First-principles data

nine-layer rhombohedral barium ruthenate(10-11), BaO-terminated, with Ba beneath, from the bulk band edges / hybrid DFT (HSE06) / E_vac − E_CBM 1.71 eV
CsN3O4 in Pca21, (010) surface, ending in Cs over O, O and N / DFT (r2SCAN) / surface formation energy 0.16 J m⁻²